compound & space group & system & method & result \\
\hline
cubic molybdenum (Mo) & No. 229 & pair of substitutional Cl and S atoms on the Mo sublattice, pair at r = 4.49 Å, sites 4.46 Å apart in the undistorted lattice, 1 matrix atom neighbouring both, periodic cell of 108 sites & r2SCAN meta-GGA & relaxation volume difference ΔΩ_rel (pair minus sum of isolated defects) -0.1 Å3; greatest distance moved by a host atom 0.07 Å; QTAIM atomic charge q(Cl) -0.79 e; d_min(Cl-Mo) 2.50 Å; displacement of Cl from the ideal lattice site 0.46 Å; QTAIM atomic charge q(S) -1.03 e \\
Ru & P63/mmc & O-P pair (interstitial O and P on Ru's site), 96-site supercell, 3.31 Å apart, sharing no host neighbours, O beside 4 Ru & r2SCAN meta-GGA & relaxation volume difference ΔΩ_rel (pair minus sum of isolated defects) 0.8 Å3; greatest distance moved by a host atom 0.38 Å; QTAIM atomic charge q(O) -0.96 e; d_min(O-Ru) 1.88 Å; QTAIM atomic charge q(P) -0.33 e; d_min(P-Ru) 2.46 Å \\